ωB97X-D3(BJ) predicts that the transition state of the gas-phase reaction Si(CH3)2(N(CH3)2)2 + cyclo[OSiH2OSiH2] → Si(CH3)2(N(CH3)2)(OSiH2OSiH2N(CH3)2) (singlet path; second reactant: a molecular model of a siloxane ring of two Si; surface modeled: silica) has a Si-N distance (forming bond) of 1.84 Å and a BO_Mayer(Si–N) of the forming bond of 0.80. B3LYP-D4/C-PCM gives the intermediate for Si-N bond breaking in wet etching of SiCN by aqueous OH⁻ (cluster model Si(CH2SiH3)(OH)2-NHSiH3) (3 further explicit waters, etchant at 1 mol/L, associative path; at this point: adduct) a Si–N distance to the leaving group of 1.767 Å. B3LYP-D4/C-PCM predicts that the second intermediate in the aqueous cleavage of the Si-N bond of Si(NH2)3-NHSiH3 (a cluster model of silicon nitride) by HF with H3PO4 (3 further explicit waters, etchant at 1 mol/L, its parts already together, associative path; at this point: adduct) has a Si–N distance to the leaving group of 1.701 Å, a Si–F bond distance (new bond) of 1.694 Å and an angle θ between the newly formed bond and the bond to the leaving group (LG) of 92 degrees. B3LYP-D4/C-PCM gives the second intermediate in the aqueous cleavage of the Si-N bond of Si(NH2)2F-NHSiH3 (a cluster model of silicon nitride) by water (1 further explicit water, in pure water, associative path; at this point: adduct) a Si–N distance to the leaving group of 1.970 Å, a Si–O bond distance (new bond) of 1.634 Å and an angle θ between the newly formed bond and the bond to the leaving group (LG) of 93 degrees. B3LYP-D4/C-PCM predicts that the first intermediate in the aqueous cleavage of the Si-N bond of SiF3-NHSiH3 (a cluster model of silicon nitride) by two HF (3 further explicit waters, etchant at 1 mol/L, its parts already together, associative path; at this point: adduct) has a Si–N distance to the leaving group of 1.744 Å. B3LYP-D4/C-PCM predicts that the second transition state in the aqueous cleavage of the Si-N bond of SiF3-NHSiH3 (a cluster model of silicon nitride) by water (helped by H2PO4⁻) (3 further explicit waters, etchant at 1 mol/L, associative path; at this point: H transfer) has a Si–N distance to the leaving group of 1.797 Å and an imaginary frequency magnitude of 986 cm^-1. B3LYP-D4/C-PCM gives the second transition state in the aqueous cleavage of the Si-N bond of Si(NHSiH3)2F-NHSiH3 (a cluster model of silicon nitride) by HCl (3 further explicit waters, etchant at 1 mol/L, its parts already together, associative path; at this point: Si-N breaks) a Si–N distance to the leaving group of 2.714 Å and an imaginary frequency magnitude of 76 cm^-1. B3LYP-D4/C-PCM predicts that the second transition state in the aqueous cleavage of the Si-N bond of Si(NHSiH3)2(OH)-NHSiH3 (a cluster model of silicon nitride) by H3PO4 (3 further explicit waters, etchant at 1 mol/L, associative path; at this point: H transfer) has a Si–N distance to the leaving group of 1.807 Å and an imaginary frequency magnitude of 953 cm^-1.